With TASK, we obtain for oxygen vacancy (V_O) close to the interface between amorphous La$_2$O$_3$ and amorphous SiO$_2$ (6.0 Å from interface 1 on the amorphous SiO$_2$ side) (remark: one site in one model; a metastable level in HSE06; the same calculation in HSE06 missed its lab check) an ε(-1/-2) − E$_{VBM}$, a-La$_2$O$_3$ of 4.08 eV.